DFT results

According to DFT-PBEsol, Ag2BiO3 (Pnna) (r2SCAN-relaxed structure, a < b < c) (remark: its Fermi surface is small, so slight doping could change this greatly) has a ⟨vF⟩ of 3.02 ×10⁵ m/s.
According to DFT-PBEsol, chromium diphosphide (CrP2) (C2/m) (structure optimized with r2SCAN, axes chosen so that a > c > b) has a ⟨vF⟩ of 3.41 ×10⁵ m/s.
According to DFT-HSE06, YNiC2 (Amm2) (r2SCAN structure, axes a < b < c) (remark: the lattice has imaginary phonons at 295 K in one or more functionals) has a ⟨vF⟩ of 6.00 ×10⁵ m/s.
According to DFT-PBEsol, inverse perovskite Ti3InC (structure optimized with r2SCAN) has a ⟨vF⟩ of 2.57 ×10⁵ m/s.
At the DFT-r2SCAN level, Sr4In2N (I4_1/amd) (structure optimized with r2SCAN) shows a ⟨vF⟩ of 3.61 ×10⁵ m/s.
According to DFT-HSE06, IrIn3 (P4_2/mnm) (structure optimized with r2SCAN) has a ⟨vF⟩ of 5.68 ×10⁵ m/s.
According to LAK, Pt3Bi2S2 (I2_13) (structure optimized with r2SCAN) has a ⟨vF⟩ of 6.70 ×10⁵ m/s.
At the DFT-PBEsol level, Nb3B4 (Immm) (r2SCAN-relaxed structure, a < b < c) shows a ⟨vF⟩ of 6.92 ×10⁵ m/s.
According to LAK, D019 Al3Y (structure optimized with r2SCAN) has a ⟨vF⟩ of 7.29 ×10⁵ m/s.
At the r²SCAN+SOC level, In3Te4 (R-3m) (structure optimized with r2SCAN) (remark: without dispersion, so weakly bound layers or chains may lie too far apart) shows a ⟨vF⟩ of 8.26 ×10⁵ m/s.
According to DFT-PBEsol, Sc3Cu4Si4 (Immm) (r2SCAN-relaxed structure, a < b < c) has a ⟨vF⟩ of 5.43 ×10⁵ m/s.
According to r²SCAN+SOC, SrTl (Pm-3m) (structure optimized with r2SCAN) has a ⟨vF⟩ of 8.19 ×10⁵ m/s.